Simulation summary

Crystal & Symmetry & System & Functional & Remark & Result & measured \\
\hline
BaCeO3 & Pnma & - & HSE06 on r2SCAN+rVV10 geometries & - & calculated band gap 4.12 eV & optical gap 3.1 eV (powder, onset of absorption edge, air-annealed, optical transmission) \\
aqueous cleavage of the Si-O bond of Si(OSi(OH)3)F2-OSi(OH)3 (a cluster model of SiO2) by F⁻ & - & 3 added explicit waters, c(etchant) = 1 mol/L, along the associative path & LC-ωPBE-D3(BJ)/SMD//B3LYP-D4 & this method missed its lab check; the change with temperature is unreliable & base-10 logarithm of the per-bond Eyring rate in s⁻¹ at 80 °C and an etchant concentration of 1 mol L⁻¹ 5.2 & - \\
HfSiSe & P4/nmm & r2SCAN structure & HSE06 & - & ρ₀λ product along a (constant mean free path approximation) 22.7 ×10⁻¹⁶ Ω m²; product of bulk resistivity and electron mean free path for current along c, with constant mean free path 155 ×10⁻¹⁶ Ω m²; product of bulk resistivity and electron mean free path ρ_0λ (constant λ, conductivity averaged over directions) 31.8 ×10⁻¹⁶ Ω m² & - \\
4H-SiC & P6₃mc & Si monovacancy neighboring substitutional F on the C site (V_Si–F_C), on the hexagonal site of Si and the quasi-cubic site of C, magnetic moment 1 μB at charge -2 and 0 μB at charge -3, metastable configuration at charge -3 & r2SCAN & such values missed their lab check & emission bandwidth at 0 K for hole capture by a center of charge -3 0.31 eV & - \\
a-In–Ga–Zn–O with cation ratio In:Ga:Zn = 5:1:3 & - & In atom (neighbours O at 2.06, 2.13 and 2.17 Å; nearest metal Zn at 2.71 Å; 2.14 Å from the defect) with the most spin in its sphere at an O vacancy holding one H (charge 0; as H on metal; the missing O was bonded to 2 In, 1 Ga and 1 Zn; nearest metals Ga at 2.0 Å, In at 2.1 Å, In at 2.2 Å, Zn at 2.4 Å and In at 3.4 Å) & LAK on r2SCAN geometries & a learned potential made the glass; this form is never the stable one in HSE06 & spin-up minus spin-down s-electron count in the atomic PAW sphere 0.176 electrons; p-orbital spin population in the atom's PAW sphere 0.114 electrons; d component of the site-projected spin magnetisation (PAW sphere) -0.009 electrons & - \\
neutral Mg atom interacting with a neutral Al atom in vacuum & - & lowest state identified, atoms colliding head-on, vs. initial relative kinetic energy & scalar-relativistic ωB97M-V & not checked against measurements & apsis of the collision at 1 eV 2.185 Å; apsis of the collision at 3 eV 1.917 Å; apsis of the collision at 10 eV 1.498 Å; apsis of the collision at 30 eV 1.108 Å; apsis of the collision at 100 eV 0.802 Å; apsis of the collision at 300 eV 0.587 Å & - \\
6-atom gold nucleus on the clean GaAs(110) surface & - & lowest-energy structure found, unreacted with the surface & HSE06+D3(BJ)//r2SCAN+rVV10 & the same calculation in r2SCAN+rVV10 missed its lab check; the flat form isn't level & E_b/n relative to isolated adatoms (positive = attractive) 0.69 eV; cluster binding energy per atom with respect to atoms in vacuum (> 0 if bound) 2.95 eV; fragmentation energy, N → 4 + 2 atoms, both fragments adsorbed 0.75 eV & - \\
V_Si near the interface of Si₀.₇₅Ge₀.₂₅ grown pseudomorphically on Si(001) & - & at a depth of 0.7 Å in the Si₀.₇₅Ge₀.₂₅ from interface 1, with 1 Ge + 3 Si as nearest neighbors & HSE06 & one site in one model; this method missed its lab check & A_iso(29Si) of the atom with the highest spin population, q = +1 -265.0 MHz & - \\
amorphous Ga-Zn oxide (Ga:Zn = 1:2) & - & O atom (of those within 4 Å) whose 1s level changes most at an O vacancy (charge 0) & r2SCAN & such values missed their lab check; a learned potential made the glass; some sites include a lasting rearrangement of the glass & mean abs(C_Q) of ¹⁷O over 7 sites 3.92 MHz; minimum magnitude of the ¹⁷O quadrupolar coupling constant C_Q over 7 sites 2.65 MHz; largest absolute ¹⁷O NQCC (C_Q) of 7 oxygen sites 5.68 MHz; ¹⁷O NQCC (C_Q) magnitude scatter (1σ, N = 7 sites) 1.05 MHz & - \\
fluorinated wurtzite ZnO(10-10), with 11.9 F per nm² & - & reaction Zn(THF)* + 2 F* → Zn vacancy + ZnF2(THF)(g) at a top Zn atom (originally bonded to 4 F and 1 O), 1.34 nm² cell & HSE06-D3(BJ)//r2SCAN+rVV10 & not checked against measurements; the surface is metastable, as it has a lower form & energy change on desorption of the etch product 2.73 eV & - \\
W(CO)₆ on clean monoclinic HfO₂(-111) & - & 0.76 intact molecules per nm² & rev-vdW-DF2//r2SCAN+rVV10 & not checked against measurements & ΔE_ads (negative means binding) -1.02 eV & - \\
c-ZrO₂ (111) slab in vacuum (Fm-3m, 2 cation layers) & - & bare slab, symmetry preserved & one-shot HSE06 on r2SCAN+rVV10 orbitals and geometries & not checked against measurements & ΔE_bulk of the parent phase relative to the m-phase (P21/c) 174.4 meV per cation & - \\
N–Si bond scission of SiN* to N* + Si* over the Al/Sc termination of Al₃Sc(111) & - & - & harmonic transition-state theory on optB88-vdW//rev-vdW-DF2 & the same calculation in rev-vdW-DF2 missed its lab check on barriers & log10 k_f(200 °C) in s⁻¹ 3.9; log10 k_f(300 °C) in s⁻¹ 5.4; log10 k_f(400 °C) in s⁻¹ 6.5; common logarithm of the rate constant of the back reaction in s⁻¹ per site, at 300 °C and unit coverages 3.6 & - \\
clean Ru(0001) compared with amorphous SiO₂ with an OH density of 4.1 nm⁻² & - & initial uptake of (2,4-dimethylpentadienyl)(ethylcyclopentadienyl)ruthenium with no inhibitor, p_precursor = 10 Pa & transition-state theory on r2SCAN+rVV10 (no better than guessing on published processes) & this method missed its lab check on sticking probabilities; first steps on ideal surfaces, not a film's selectivity; one patch of a glass that a learned potential made; the limits are for a further step that takes 1 s or no time; the slab has a lower form; this approach missed its lab check on selectivity; uptake on Ru(0001) may be too high; uptake on SiO2 is rough & lower bound on log10 of the ratio of uptake rates, Ru(0001) to SiO₂, at 150 °C 0.0; upper limit of log10 of the uptake rate on Ru(0001) over that on SiO₂ at 150 °C 7.8 & - \\
gas-phase reaction WOCl4(py) → WOCl4 + pyridine & - & py: pyridine & ωB97M(2)//PBE0-D3(BJ) & this method missed its lab check & BDE_298 107.1 kJ/mol & - \\
V_O near the a-Al₂O₃/a-SiO₂ interface & - & d = 0.5 Å into a-Al₂O₃ from interface 2, 3 Al nearest neighbors, E_F − E_V(a-Al₂O₃) = 0, O₂-molecule chemical potential & r2SCAN & one site in one model; includes a wider rearrangement of the stack; not converged with the cell's size; not checked against measurements & defect formation energy E_f for q = +1 3.86 eV & - \\
(0001)-oriented β-Si₃N₄ with surface concentrations of 6.0 × 10¹⁴ NH₂/cm² and 6.0 × 10¹⁴ NH/cm² & - & C atom (in C5H15N2Si; bonded to 3 H and N; one of 4 alike) of the adsorbed product of the step N-H* + SiMe2(NMe2)2 → N-SiMe(NMe2)2* + CH4, coverage = 0.67/nm2 & PBEsol ΔSCF on r2SCAN+rVV10 geometries & not checked against measurements; the product may have lower forms & C 1s binding energy shift relative to C bonded to 3 H and one N in gas-phase SiMe2(NMe2)2 -1.20 eV & - \\
amorphous SiO₂ with 4.1×10¹⁴ OH/cm² & - & reaction [C2H3O2]* + MoOF4 → F* + [C2H3O2]MoOF3 at a full inhibitor layer of acetic acid (bound by AcOH + OH* → C2H3O2* + H2O; 3.4 per nm²), lateral cell area 1.45 nm², under 10 Pa of gas & transition-state theory on optB88-vdW//r2SCAN+rVV10 & not checked against measurements; one patch of a glass that a learned potential made; the slab has a lower form; with estimated vibrations & Arrhenius desorption energy E_des of the gaseous product, T = 400 °C 1.13 eV; log10 k in s⁻¹ for the product desorption step at 400 °C 10.8 & - \\
interstitial Co in amorphous GeSe₂ & - & +2 charge state, Fermi level at the middle of the gap, averaged over supercells using the most stable site in each & r2SCAN & not checked against measurements; a learned potential made the glass; the guest binds to a flaw of the glass in some cells & solution energy with respect to elemental bulk Co 0.92 eV; E_sol (ref. free Co atom) -3.71 eV & - \\
reaction Si(CH3)3(N(C(CH3)(NCH3))(CH3))* → Si(CH3)2(N(C(CH3)(NCH3))(CH3))* + CH3* on Ir(111) & - & - & rev-vdW-DF2 & not checked against measurements & ΔE of reaction with adsorbates at infinite separation -1.11 eV & - \\
reaction AlH(acac)* → Al(acac)* + H* on Ru(0001) & - & acac: acetylacetonate & harmonic transition-state theory on optB88-vdW//rev-vdW-DF2 & the same calculation in rev-vdW-DF2 missed its lab check on barriers & log10 k_f(200 °C) in s⁻¹ 12.0; log10 k_f(300 °C) in s⁻¹ 11.8; log10 k_f(400 °C) in s⁻¹ 11.7; common logarithm of the rate constant of the back reaction in s⁻¹ per site, at 300 °C and unit coverages 13.1 & - \\
adsorbate-free buckled-dimer Si(100)-p(2×2) surface & - & one impact of a neutral 35 eV Ar atom, at normal incidence, aiming point 0.1 Å from the highest Si atom, line of incidence 0.10 Å from surface Si and 1.82 Å from Si at a depth of 1.4 Å, substrate at 0 K, depths relative to the highest substrate atom, positive into the substrate & r2SCAN molecular dynamics & one trajectory, not a mean & kinetic energy of the target slab 434.8 fs into the simulation 6.57 eV & - \\
Zr-doped monoclinic HfO₂ (P21/c) with 75% of cation sites substituted & - & zero pressure, one Zr₂₄Hf₈O₆₄ SQS & HSE06 on r2SCAN+rVV10 geometries & not checked against measurements & energy relative to the polar o-phase (Pca2_1) -63.9 meV per formula unit & - \\
one W atom on free-standing monolayer 1T-HfSe2 with one Se vacancy in the upper face & - & where it lands from above & r2SCAN+rVV10 & this method missed its lab check & height above the mid-plane of the sheet 1.99 Å & - \\
gaseous NbS2 & - & name: niobium disulfide & ωB97M-V//ωB97X-D3(BJ) & not checked against measurements & vertical IP 7.96 eV; adiabatic IP 7.91 eV; vertical electron affinity (VEA) 1.98 eV; EA (adiabatic) 2.24 eV; anion vertical electron detachment energy (VEDE) 2.48 eV & - \\
polar orthorhombic (Pca21) ZrO₂ with Mg on 3.12% of the cation sites and Nb on 6.25% of the cation sites & - & zero pressure, one Zr₂₉Nb₂MgO₆₄ SQS & r2SCAN+rVV10 & - & average low-frequency dielectric constant at constant strain 25.9; ε_a at fixed strain (static, long axis) 22.0; static dielectric constant along b at fixed strain 28.0; polar-axis (c) static dielectric constant, strain-clamped 27.7 & - \\
clean Mo(110) compared with amorphous HfO₂ with an OH density of 6.7 nm⁻² & - & initial uptake of tetrakis(dimethylamido)hafnium after the inhibitor butanal (100 Pa; a layer with a one-molecule gap in each cell wherever it stays), p_precursor = 10 Pa & transition-state theory on r2SCAN+rVV10 (no better than guessing on published processes) & this method missed its lab check on sticking probabilities; first steps on ideal surfaces, not a film's selectivity; one patch of a glass that a learned potential made; this approach missed its lab check on selectivity; uptake on HfO2 is rough; uptake on Mo(110) may be too high & base-10 logarithm of the uptake rate on Mo(110) relative to HfO₂ at 150 °C -25.6; base-10 logarithm of the uptake rate on Mo(110) relative to HfO₂ at 250 °C -22.6; base-10 logarithm of the uptake rate on Mo(110) relative to HfO₂ at 350 °C -20.6 & - \\
C-doped InP (F-43m, 6.25% of P sites substituted, 1.2×10²¹ cm⁻³) & - & periodic doping, neutral charge state, lattice vectors held at pristine r2SCAN+rVV10 values, SOC off & r2SCAN & the same calculation in HSE06 missed its lab check & increase in the optical absorption threshold energy 0.310 eV; optical effective mass of the valence-band holes 0.559 m_0; bare plasma frequency ω_p 1.74 eV & - \\
gaseous Zn(tBu)⁺ & - & singlet, cation of: (tert-butyl)zinc & ωB97X-D3(BJ) & - & ZPE 3.289 eV & - \\
AlBaGe & P-6m2 & crystal structure from r2SCAN & HSE06 + Boltzmann transport with a constant mean free path & not checked against measurements; the lattice has imaginary phonons at 295 K in one or more functionals & three-axis-averaged transverse orbital Δρ/ρ(0) at Bℓ = 100 T nm (ℓ the mean free path) 0.49 %; three-axis-averaged transverse orbital Δρ/ρ(0) at Bℓ = 1000 T nm (ℓ the mean free path) 27 %; orbital LMR at B × MFP = 100 T nm (mean of three axes) 0.23 %; orbital LMR at B × MFP = 1000 T nm (mean of three axes) 11 % & - \\
a-In–Ga–Zn–O with cation ratio In:Ga:Zn = 1:3:6 & - & O atom (neighbours Zn at 1.87 Å (which has 4 O), In at 2.05 Å (5 O), In at 2.07 Å (6 O); 2.4 Å from the defect) at interstitial H (charge -1; as H on metal; nearest metals Ga at 1.6 Å, Zn at 2.1 Å, In at 2.7 Å, Zn at 3.2 Å and Ga at 3.3 Å) & r2SCAN ΔSCF & not checked against measurements; a learned potential made the glass; usually not the lowest form at this charge; includes a lasting rearrangement of the glass; without the cell's charged background, about 0.2 eV higher per unit of positive charge & ΔE_B(O 1s) with respect to the pristine-film O average -0.82 eV & - \\
amorphous InGaZnO4 with 6.9 OH per nm² & - & reaction O-H* + Hf(NMe2)4 → O-Hf(NMe2)3* + HNMe2 (Hf(NMe2)4 = tetrakis(dimethylamido)hafnium) at a full inhibitor layer of butanethiol (bound by BuSH + OH* → C4H9S* + H2O; 5.2 per nm²), less one molecule per cell,, 1.16 nm² cell & HSE06-D3(BJ)//r2SCAN+rVV10 & not checked against measurements; a surface atom is drawn up, over an unknown barrier; one patch of a glass that a learned potential made; the slab has a lower form & energy change of reaction from isolated reactants to adsorbed products 0.33 eV; reaction energy from the separated reactants to the separated products -0.01 eV & - \\